[PBEsol] NbSiSb (P4/nmm): density of states within about 0.2 eV of the Fermi level = 0.177 states/eV per atom
[r²SCAN] PdNbZr2(110) surface (P4/mmm), 9.5 Å thick: density of states within about 0.2 eV of the Fermi level = 1.122 states/eV per atom
[PBEsol] IrB(100) surface (P4/nmm), 4.3 Å thick (remark: doubtful): density of states within about 0.2 eV of the Fermi level = 0.560 states/eV per atom
[HLE17] Co2Si3 (P-3m1), (0001) surface, 18.5 Å film: density of states within about 0.2 eV of the Fermi level = 0.313 states/eV per atom, spin polarisation near the Fermi level = 21.56 %, largest spin moment on one atom = 0.589 μB